HSE gives tetragonal Au$_{2}$ZnGeO$_{4}$ [#122] a V/N of 15 Å³ per atom.
r²SCAN gives TiNi4Al3 [R-3m] a V/N of 12 Å³ per atom.
r2SCAN+rVV10 predicts that tetragonal Ga$_{3}$Hf$_{6}$Ge$_{6}$SiTe$_{2}$ [#119] has a V/N of 19 Å³ per atom.
r2SCAN+rVV10 gives tetragonal GaHf$_{6}$CsSi$_{9}$Te$_{2}$ [#115] a V/N of 19 Å³ per atom.